Calculated properties

According to TASK, a vacancy on the Ga site near the interface of Si<sub>3</sub>N<sub>4</sub> on both polar surfaces of Al<sub>0.25</sub>Ga<sub>0.75</sub>N (at 0.7 Å into Al<sub>0.25</sub>Ga<sub>0.75</sub>N off interface 1, the Al<sub>0.25</sub>Ga<sub>0.75</sub>N (0001) metal-polar face bordering Si<sub>3</sub>N<sub>4</sub>, with bonds to 4 N) (remark: one site in one model; includes a wider rearrangement of the stack; not converged with the cell's size; the same calculation in HSE06 missed its lab check) has a thermodynamic charge-state transition energy (+3/+1) from the valence band top of Al<sub>0.25</sub>Ga<sub>0.75</sub>N of 0.35 eV.